Computed values

compound & case & functional & average Ir–N distance for coordinated ammonia [angstrom] & d_avg(Ir–OH₂) [angstrom] & count of donated hydrogen bonds to outer-sphere water & nHB accepted from outer-shell waters \\
\hline
[Ir(NH₃)₅(H₂O)]³⁺ in aqueous solution & octahedral, singlet & B3LYP-D4/C-PCM with 12 explicit outer waters & 2.097 & 2.111 & 10 & 0.00 \\